Simulation summary

| Formula | Space group | System | Method | Remark | Specific surface energy [J/m^2] | lab value |
|---|---|---|---|---|---|---|
| MnCo5Ga2 (101) surface | I4/mmm, #139 | - | DFT-r2SCAN | - | 2.05 | - |
| TaRhGe (012) surface | Pnma, #62 | - | DFT-r2SCAN | - | 2.19 | - |
| TlSeS (021) surface | C2, #5 | - | r2SCAN+rVV10 | - | 0.30 | - |
| cubic BaF2 | Fm-3m | (110) surface | DFT-r2SCAN | - | 0.46 | BaF2 (fluorite, Fm-3m): surface energy = 0.28 J/m² (controlled cleavage) |
| C7H2N2S2F3 (1-10) surface | P-1, #2 | - | r2SCAN+rVV10 | - | 0.16 | - |
| chalcopyrite zinc germanium diphosphide (001) surface | - | - | DFT-r2SCAN | - | 1.00 | - |
| MoIrSi | Pnma | (111) surface | DFT-r2SCAN | - | 2.60 | - |
| BaZrN2 (001) surface | P4/nmm, #129 | - | DFT-r2SCAN | - | 0.60 | - |
| yttrium disulfide (101) surface | P2_1/c, #14 | - | DFT-r2SCAN | - | 0.73 | - |
| Cr4AlGeC2 (10-12) surface | P-6m2, #187 | - | DFT-r2SCAN | - | 1.70 | - |
| SrFeSbO5 | C2/c | (011) surface | r2SCAN+U | perhaps lowered by a distortion | 1.28 | - |
| MgFePt6 (113) surface | P4/mmm, #123 | - | DFT-r2SCAN | - | 1.95 | - |